Simulation summary

| Formula | System | Theory | Remark | Last normal stress before it first gives way [GPa] |
|---|---|---|---|---|
| interstitial C at the Σ3 (111)[1-10] symmetric tilt grain boundary in bcc Mo | one C atom per 0.17 nm² of boundary, pulled along its normal at 0 K with the lateral lattice held, 30-site bicrystal 4.5 Å across at its narrowest with boundaries 14 Å apart | r2SCAN | not checked against measurements | 31.8 |